Calculated properties

crystal; space group; functional; nearest neighbours (Mn–I) [Å]; nearest neighbours (Na–I) [Å]; nearest neighbours (Tl–I) [Å]
Na2TlMnI6; R3; r2SCAN+U+rVV10; 2.88; 3.12; 3.15